## Si (Fd-3m) with Bi on 1.56% of the Si sites (7.7×10²⁰ cm⁻³), periodic array of neutral dopants, at the undoped r2SCAN lattice, site symmetry -43m
DFT (r2SCAN) results
remark: not checked against measurements
⟨d$_{NN}$⟩ around Bi: 2.621 Å
displacement of the Bi atom from its ideal lattice site: 0.00 Å
⟨d$_{NN}$⟩ of the replaced atom in the pure host: 2.357 Å

## InP (F-43m) with 6.25% of the P atoms replaced by Bi (1.2×10²¹ cm⁻³), periodic supercell, dopant charge state q = 0, undoped r2SCAN+rVV10 cell parameters, site point group -43m
DFT (r2SCAN) results
remark: not checked against measurements
⟨d$_{NN}$⟩ around Bi: 2.784 Å
displacement of the Bi atom from its ideal lattice site: 0.00 Å
⟨d$_{NN}$⟩ of the replaced atom in the pure host: 2.549 Å

## c-Ge (Fd-3m) containing 1.4×10²¹ Bi atoms per cm³ on lattice sites (3.12 at.%), periodically repeated neutral impurity with -43m point symmetry, at the pure host's r2SCAN lattice constants
DFT (r2SCAN) results
remark: not checked against measurements
⟨d$_{NN}$⟩ around Bi: 2.695 Å
displacement of the Bi atom from its ideal lattice site: 0.00 Å
⟨d$_{NN}$⟩ of the replaced atom in the pure host: 2.458 Å